Computed values

r²SCAN gives AsFeMn (space group No. 129) (remark: doubtful: it includes the strain energy of another functional's geometry) an enthalpy of formation of -0.14 eV atom⁻¹. AM05 gives CO6Si2 (space group No. 21) (remark: doubtful: it includes the strain energy of another functional's geometry) an enthalpy of formation of -1.99 eV atom⁻¹. MACE-MPA-0 (machine-learned potential) predicts that AlInS3 (space group No. 12) has an enthalpy of formation of -0.74 eV atom⁻¹. PET-OMat-S (machine-learned potential) gives B5In3N8 (space group No. 156) (remark: doubtful: it includes the strain energy of another functional's geometry) an enthalpy of formation of 0.16 eV atom⁻¹. PET-MAD-S 1.6 (machine-learned potential) gives MoS8SnTi2 (space group No. 12) an enthalpy of formation of -1.02 eV atom⁻¹. PET-OMAD-S (machine-learned potential) predicts that Ta4N5 (space group I4/m) has an enthalpy of formation of -1.30 eV atom⁻¹. DFT-LDA gives AuNi2Sn (space group No. 131) (remark: doubtful: it includes the strain energy of another functional's geometry) an enthalpy of formation of 0.00 eV atom⁻¹. PBE+U predicts that Cs2In2Mn2O7 (space group No. 162) has an enthalpy of formation of -1.79 eV atom⁻¹.